Simulation summary

Within r²SCAN, Zr2TiN4 (Amm2) is found to have a net spin moment of 0.0 μB/atom.
Within r²SCAN, intermetallic MoCu3 (Fm-3m) is found to have a volume of 13 A^3/atom.
K4NaBi11Fe12O38 (I-4m2) was studied in r2SCAN+rVV10, where its G-modulus equals 19 GPa and its Young's modulus equals 55 GPa.
Within r2SCAN+DMFT at 600 K with a fixed double counting, ZrNb3Fe8 (I-42d) is found to have a share of the density of states projected onto magnetic ions at the poorer gap edge in dynamical mean-field theory (0 if there is no gap or a wide band sets it) of 0.00 %.
Within r²SCAN, Lu4O5 (I212121) is found to have a computed direct gap E_g^dir of 0.50 eV.
TaNb3C4 (tantalum niobium carbide) (Cmmm) was studied in r²SCAN, where its ΔH_f equals -0.7 eV/atom.
Within r²SCAN, a (110) slab of Pt3Ge2 (platinum germanide) (Cmcm) is found to have a work function φ of 4.8 eV.
Within r²SCAN, V3Ga2N (vanadium gallium nitride) (P4132) is found to have a volume of 12 A^3/atom.
intermetallic V11Mn8Al5 (C2/m) was studied in r2SCAN+DMFT at 600 K with a fixed double counting, paramagnetic, where its DMFT bandgap E_g in the PM phase equals 0.0 eV, its maximum root-mean-square z component of the instantaneous local moment in DMFT equals 2.19 μB and its largest long-lived local moment along one axis in paramagnetic DMFT equals 0.94 μB.
Within r²SCAN, TiMoFeRu3GaGe (P4/nmm) is found to have a volume of 14 A^3/atom.
GeTa2Te6 (P-1) was studied in r2SCAN+rVV10, where its ΔH_f equals -0.3 eV/atom.
SrFe5OsO11 (strontium iron osmium oxide) (Pnma) was studied in r2SCAN+U, where its ΔH_f equals -1.8 eV/atom.